crystal	system	method	remark	result
A-type La2O3	carbon substitutional on oxygen (CO), overall spin moment 1 μB when the defect charge is +1, 2 μB when it is 0, metastable arrangement when it is 0	HISS + one-dimensional multiphonon theory with HSE06 coupling	one charge is never the lowest (negative U); from an extrapolated curve; near or past the s-wave limit, so it only shows fast capture; such values missed their lab check badly, and real capture can be far faster	direct multiphonon capture cross-section at 300 K (electron capture at charge +1) 3.8e-14 cm²
Ga vacancy near the pseudomorphic In0.5Ga0.5As/InP(001) interface	8.1 Å inside the In0.5Ga0.5As layer from interface no. 1, 4-fold As coordination	HSE06	one site in one model	net spin moment (charge state -3) 0.00 μB; shortest distance across the vacancy, As-As (charge state -3) 3.52 Å